## C3 Mo1 Ta1 W1 (P-6)
r2SCAN results
electronic DOS in a window of about ±0.2 eV centered on the Fermi energy: 0.376 states/eV per atom

## tetragonal YC2 (I4/mmm), +1% biaxial strain in the (001) plane
SOGGA results
electronic DOS in a window of about ±0.2 eV centered on the Fermi energy: 0.251 states/eV per atom
Fermi-surface average of vF: 9.460 10⁵ m/s
elastic strain energy: 2.161 meV atom⁻¹
average of the two in-plane principal stresses (tension taken as positive): 2.684 GPa

## Nb4 Ta1 W1 (Cmmm)
vdW-DF2 results
electronic DOS in a window of about ±0.2 eV centered on the Fermi energy: 1.178 states/eV per atom

## ordered Si0.5Ge0.5 (P63/mmc)
TASK results
electronic DOS in a window of about ±0.2 eV centered on the Fermi energy: 0.312 states/eV per atom
Fermi-surface average of vF: 12.11 10⁵ m/s